compound & symmetry & method & bulk modulus [GPa] \\
\hline
tetragonal CuYOTe & P4/nmm & HISS & 81 \\